Computed values

Co3AuO6 [P-1] | r2SCAN+U | density: 7.31 g/cm³
ordered Mg₀.₂₅Cd₀.₇₅S(102) surface [I4̄2m, No. 121] | r²SCAN | surface energy: 0.52 J/m2